Calculated properties

binary-encounter-Bethe (BEB) theory on G0W0 levels//ωB97X-D3(BJ) gives gaseous Mo(NtBu)2Br2 (name: dibromobis(tert-butylimido)molybdenum) (remark: not checked against measurements) a maximum total electron ionization cross section σ$_{max}$ of 40.9 Å² and a position of the maximum in the electron ionisation cross-section of 70 eV.

HSE06 on r2SCAN geometries gives GaSb [F-43m] (fully relaxed (111)[-1-12] shear deformation) (remark: on a coarse k-mesh that may miss the band edges) a bandgap at the r2SCAN peak stress of 0.00 eV.

HISS predicts that substitutional S replacing the dangling-bond N of the Ga3 back-bonded site near a SiO$_{2}$–polar Al$_{0.25}$Ga$_{0.75}$N interface (1.1 Å from the SiO$_{2}$/N-face Al$_{0.25}$Ga$_{0.75}$N(000-1) interface (interface 2), on the Al$_{0.25}$Ga$_{0.75}$N side) (remark: one site in one model; not checked against measurements) has a passivation reaction energy (negative if exothermic) exchanging atoms with orthorhombic S8 and N2 molecules (Fermi level at mid-gap of Al0.25Ga0.75N) of -0.94 eV.

r²SCAN gives Ni2Si [Pnma] (Co2Si-type structure, axes b < a < c, in tension along [100], other stresses relaxed) a strain perpendicular to both the pulling direction and [010] at 6.6% axial extension of -1.7 %, a strain perpendicular to both the pulling direction and [010] at 6.9% axial extension of -1.7 %, a strain perpendicular to both the pulling direction and [010] at 7.2% axial extension of -1.8 %, a strain perpendicular to both the pulling direction and [010] at 7.5% axial extension of -1.9 % and a strain perpendicular to both the pulling direction and [010] at 10% axial extension of -2.5 %.